Formula  Space group  Theory  Remark  Total-energy difference E − E_C2 [meV/atom]
stishovite (SiO2)  P42/mnm  non-SCC DFTB (tight binding)  -  137.5
MgZnO$_2$  P3m1, #156  r2SCAN+D3(BJ)  doubtful: it includes the strain energy of another functional's geometry  -17.55